Computed values

- aluminum, (111) slab, about 9 Å thick: SCAN workfunction 4.00 eV
- ordered W0.25Mo0.75O3 in No. 38, two-dimensional crystal, 2 layers: DFT-LDA (remark: doubtful) workfunction 8.16 eV
- CoNiGeSi(001) surface in No. 11, 17.5 Å film: r2SCAN meta-GGA workfunction 4.61 eV
- gamma-TiAl in P4/mmm, (110) surface, 6.0 Å film: DFT (PBE) workfunction 4.05 eV